## vacuum-separated ZrO₂ (001) slab containing 6 cation planes and constructed from the non-centrosymmetric orthorhombic structure (space group Pca2_1), c is the polar axis, NH on O sites at 2 per 27 Å² on each surface, faces assigned from the as-cleaved polarization
r²SCAN+rVV10 results
remark: not checked against measurements
energy of the crystal that it was cut from relative to the bulk monoclinic (P21/c) phase: 34.8 meV per cation

## the reaction SiH2CH3* → CH3* + SiH2* on Si-terminated Mo3Si(110)
rev-vdW-DF2 results
remark: not checked against measurements
reaction energy (each species adsorbed separately): 0.25 eV

## gas-phase ligand exchange Mo(N(CH3)2)4 + BH3 → MoH(N(CH3)2)3 + BH2N(CH3)2
PBE0-D3(BJ)//ωB97X-D3(BJ) results
remark: not checked against measurements
transition-state enthalpy at 298 K (relative to the separated reactants, triplet path, step 2 of 2): -111.5 kJ/mol

## substitutional H on an O site in amorphous gallium zinc oxide (Ga/Zn = 1/1), q = +1, d(H–Zn) = 1.68 Å, 1.71 Å, d_min(H···O) = 2.60 Å
r²SCAN results
remark: a learned potential made the glass; this method's wavenumbers just missed their lab check
highest harmonic wavenumber of H: 1506 cm-1
Bader charge of H: -0.45 e

## alpha-quartz SiO₂ [P3₂21, no. 154], Re(Si), overall spin moment 1 μB when the defect charge is 0, 2 μB when it is -1, metastable arrangement when it is -1
HISS results
remark: such barriers missed their lab check, and real ones can be far lower
Marcus capture barrier (electron capture at charge 0): 0.17 eV

## a-InGaZnO₄, O atom (bonded to 1 In, 1 Ga and 1 Zn; 3.92 Å from the defect) at interstitial H (charge -1; as H on metal; nearest metals Zn at 1.7 Å, Zn at 1.7 Å, Zn at 2.6 Å, Zn at 2.8 Å and Zn at 3.3 Å)
r²SCAN results
remark: such values missed their lab check; a learned potential made the glass; usually not the lowest form at this charge; includes a lasting rearrangement of the glass; the sign means little, as η is near 1
quadrupole coupling C_Q of ¹⁷O: 5.42 MHz
field-gradient asymmetry η: 0.90

## splitting of IrH(PF₃)₄* into IrH(PF₃)₃* + PF₃* on the mixed aluminum/iridium-terminated IrAl(110) surface
harmonic transition-state theory on rev-vdW-DF2 results
remark: this method missed its lab check on barriers; a lower path, on which other bonds change too, may exist
log10 of the forward rate constant in s⁻¹ (200 °C): 3.1
log10 of the forward rate constant in s⁻¹ (300 °C): 4.6
log10 of the forward rate constant in s⁻¹ (400 °C): 5.7
log10 of the backward rate constant in s⁻¹ (300 °C, per site at unit coverages): -23.4
log10 of the reaction probability per collision from the gas (300 °C): -8.5

## the reaction MoH2Cp2* → MoH2(cyclo[CCHCHCHCH])(Cp)* + H* on Si-terminated tetragonal MoSi2(112) precovered with 15.7 Si per nm², 1.65 nm² cell
optB88-vdW//rev-vdW-DF2 results
remark: the same calculation in rev-vdW-DF2 missed its lab check on clean surfaces' barriers; the barrier may be far too high, as the path may not begin at the reactant's lowest pose; the surface itself rearranges; the layer rearranges into a lower form than its reference; the search may have missed a lower arrangement of the layer; the layer is metastable
energy of the transition state relative to the gas-phase reactant: 0.18 eV

## bare Pt(111), reaction MoCl5 → MoCl4* + Cl* at a full inhibitor layer of bis(dimethylamino)dimethylsilane (bound by SiMe2(NMe2)2 → SiC6H17N2* + ½ H2; 1.2 per nm²), less one molecule per cell,, 1.67 nm² cell
rev-vdW-DF2//r²SCAN+rVV10 results
remark: not checked against measurements; its electronic state is in doubt
activation barrier (from the adsorbed state): 0.25 eV

## Cu2O(100) with 5.6 bridging OH per nm² (a model of copper's native oxide), reaction O-H* + MoCl5 → O-MoCl4* + HCl at a full inhibitor layer of acetylacetone (enol) (bound by Hacac + OH* → C5H7O2* + H2O; 2.8 per nm²), less one molecule per cell,, 1.43 nm² cell
rev-vdW-DF2//r²SCAN+rVV10 results
remark: not checked against measurements; an unconfirmed saddle
transition-state energy (relative to the separated reactants): -0.92 eV
activation barrier (from the adsorbed state): 0.90 eV
shift of the transition-state energy by the inhibitor (inhibited less uninhibited surface, each at its best site): 0.57 eV

## c-Si, In(Si)–V(Si), global-minimum configuration found for each charge state
r²SCAN results
transition level above valence band (+1/0): 0.23 eV
pressure coefficient of the transition level's height above the valence band (+1/0): -3 meV/GPa
pressure coefficient of the transition level's depth below the conduction band (+1/0): -15 meV/GPa

## (0001) face of wurtzite-structure ZnO after hydroxylation, carrying 5.6 OH bridges per nm², Mo atom (bonded to 2 O and 2 Cl, and to O of the surface) of intact adsorbed MoO2Cl2, coverage = 0.92/nm2
PBEsol ΔSCF on r²SCAN+rVV10 geometries results
remark: its lab check passed, but had no case like this; the slab has an unscreened polarization field; partly dissociated, with a bond stretched by over 18%; the slab's own field lowers the top's lines by roughly 0.2 eV against the substrate's; its calibration, in a metal, may not carry over; a bond of the surface opens; less sure, as electrons probably drifted into a level that the hole pulls down; functionals disagree widely; less sure for a transition metal in a compound
core-level Mo 3d5/2 binding energy (from the vacuum level of the adsorbate-free surface, calibrated to one measured line): 234.95 eV